[HSE06@PBE] ordered Sn0.5Ge0.5Sb2Se4 [Cm], sheet, 1L (remark: doubtful: the step to a band edge, which was taken from another method's bands, may not hold here): calculated smallest direct gap = 0.484 eV
[PBE0@PBE] 3R-WS2 [R3m], sheet, 1 layer: calculated smallest direct gap = 3.111 eV [observed: bulk WS2 (3R, R3m): smallest direct gap = 2.06 eV (77 K, A exciton transition energy, exciton binding not added)]
[HSE06@PBE] elpasolite-type InAgCs2F6: calculated smallest direct gap = 4.050 eV
[PBE+D3(BJ)] Hf3Zr2S10 [C2/m], sheet, 1 layer: calculated smallest direct gap = 1.141 eV
[GGA-PBE] silica, (001) film, ~8 Å thick: calculated smallest direct gap = 2.433 eV
[HSE06@PBE] Al6As3SbP2 (010) surface [Cm], 18.1 Å slab: calculated smallest direct gap = 1.787 eV
[LDA] 9R-zinc sulfide (11-20) surface, 5.6 Å slab: calculated smallest direct gap = 2.657 eV [observed: bulk ZnS (sphalerite, F-43m): band gap = 3.6 eV (at Γ)]
[PBE0@PBE] ordered Zn0.5Cd0.5Te (110) surface [I-42d], 8.9 Å slab: calculated smallest direct gap = 3.077 eV